{"formula": "trigonal Ca₃Sc₃Ge₂TaO₁₄", "sg": "P321", "xc": "HSE06", "calculated lowest direct bandgap [eV]": 5.974}
{"formula": "PAt3", "sg": "R-3", "case": "-0.75% biaxial strain in the (0001) plane", "xc": "HSE06+D3(BJ)", "calculated lowest direct bandgap [eV]": 2.271, "directional harmonic mean hole mass ⟨1/mh*⟩⁻¹ [m0]": 0.894}